Computed values

According to PBE, ZrMoSiN (R3m) has a density of states within about 0.2 eV of the Fermi energy of 0.714 states/eV per atom and an average Fermi velocity of 3.170 10⁵ m/s.
At the r²SCAN level, Pb2HfTiO6 (P4/mmm) shows a mean atomic volume of 13.2 Å3/atom.
At the PBE level, NiAs-type MoN (P63/mmc) (at 7.5 GPa) shows a computed Eg of 0.00 eV. As measured, MoN (phase not stated) at ambient pressure has a band gap of 0 eV (a metal, no gap).
According to WC, L12 GeNi3 has an average Fermi velocity of 1.617 10⁵ m/s.
According to PBE+D3(BJ), a two-dimensional (2D) nanosheet of ordered InSe0.5S0.5 (remark: doubtful) has an electron affinity χ of 4.51 eV.
According to PBE, ordered Hf0.25Zr0.5Ti0.25O2 (#65) (-1% biaxial strain in the (001) plane) has a lowest q = 0 optical phonon frequency ν_opt (minus sign if imaginary) of 61.76 cm⁻¹, a one-third of the trace of the high-frequency dielectric tensor of 5.613 and a directionally averaged long-wavelength refractive index of 2.369.
According to HSE06@PBE, ordered W0.75Mo0.25Se2 (#25) (-3% uniaxial strain along [010]) has a computed smallest direct gap of 1.452 eV.
According to PET-OMAD-S (machine-learned potential), Al4As3Ga2Sb3 (#8) has a lowest q = 0 optical phonon frequency ν_opt (minus sign if imaginary) of 47.15 cm⁻¹.
At the MACE-MPA-0 (machine-learned potential) level, HfO7Sr3Ti (#107) (+0.75% uniaxial strain along [001]) shows an energy difference ΔE with respect to the unstrained lattice of 0.503 meV atom⁻¹ and a uniaxial normal stress (compression negative) of 1.505 GPa.
At the PW91 level, O6Pb2TaY (#38) (+1.5% uniaxial strain along [010]) shows an electron effective mass m* of 0.44 m0.
At the HSE06 level, ordered HgS0.25Se0.75 (#156) (+2.4% biaxial strain in the (0001) plane, other dimensions held) shows a computed Eg of 0.00 eV.
At the B3LYP level, dimagnesium carbide (#225) shows a computed Eg of 2.09 eV.
According to PBEsol, rock-salt ZrN (Fm-3m) (remark: without LO-TO splitting) has an ω_max(Γ) of 500 cm⁻¹.
According to PBE+D3(BJ), W3MoSe4Te4 (Pmm2) (+2% uniaxial strain along [001]) has a computed smallest direct gap of 0.810 eV.
At the optB88-vdW level, L12-ordered NiPt3 shows a mean atomic volume of 14.7 Å3/atom.
According to LDA, Hg3S2Se (#156) has an E_f of -0.26 eV atom⁻¹.